| Formula | Symmetry | Method | Result |
|---|---|---|---|
| hexagonal In3CuCa3Ge2 | P-62m | DFT-r2SCAN | mean Bader charge on calcium atoms 1.36 e; mean Bader charge on copper atoms -0.72 e; mean Bader charge on indium atoms -0.18 e; mean Bader charge on germanium atoms -1.41 e |
| tetragonal Ni6Ca2As5 | I4/mmm | DFT-r2SCAN | mean Bader charge on calcium atoms 1.41 e; mean Bader charge on nickel atoms 0.02 e; mean Bader charge on arsenic atoms -0.59 e |
| BeCdGe2P4 | I-4 | DFT-r2SCAN | mean Bader charge on beryllium atoms 1.61 e; mean Bader charge on cadmium atoms 0.58 e; mean Bader charge on germanium atoms 0.77 e; mean Bader charge on phosphorus atoms -0.93 e |
| tetragonal ZnRu4Zr5 | P4/mmm | DFT-r2SCAN | mean Bader charge on zirconium atoms 1.49 e; mean Bader charge on ruthenium atoms -1.59 e; mean Bader charge on zinc atoms -1.06 e |
| orthorhombic Rh3Zr3Hf2 | Immm | DFT-r2SCAN | mean Bader charge on hafnium atoms 0.50 e; mean Bader charge on zirconium atoms 1.39 e; mean Bader charge on rhodium atoms -1.72 e |
| BaZnIrO5 | C2/c | DFT-r2SCAN | mean Bader charge on barium atoms 1.64 e; mean Bader charge on zinc atoms 1.34 e; mean Bader charge on iridium atoms 2.31 e; mean Bader charge on oxygen atoms -1.06 e |
| Ca8Au3As2 | Cmmm | DFT-r2SCAN | mean Bader charge on calcium atoms 1.34 e; mean Bader charge on gold atoms -2.10 e; mean Bader charge on arsenic atoms -2.23 e |
| orthorhombic MoMgKF6 | Imma | r²SCAN+U | mean Bader charge on potassium atoms 0.93 e; mean Bader charge on magnesium atoms 1.79 e; mean Bader charge on molybdenum atoms 2.18 e; mean Bader charge on fluorine atoms -0.82 e |
| monoclinic Fe3O2F4 | C2/m | r²SCAN+U | mean Bader charge on iron atoms 1.87 e; mean Bader charge on oxygen atoms -1.22 e; mean Bader charge on fluorine atoms -0.79 e |
| orthorhombic CuPt5Ni6 | Immm | DFT-r2SCAN | mean Bader charge on nickel atoms 0.36 e; mean Bader charge on platinum atoms -0.48 e; mean Bader charge on copper atoms 0.22 e |
| GaPOSe3 | P1 | DFT-r2SCAN | mean Bader charge on gallium atoms 1.28 e; mean Bader charge on phosphorus atoms 1.45 e; mean Bader charge on oxygen atoms -1.46 e; mean Bader charge on selenium atoms -0.42 e |
| monoclinic SnNpK2Se4 | P2/m | r²SCAN+rVV10 | mean Bader charge on potassium atoms 0.80 e; mean Bader charge on neptunium atoms 1.89 e; mean Bader charge on tin atoms 0.98 e; mean Bader charge on selenium atoms -1.11 e |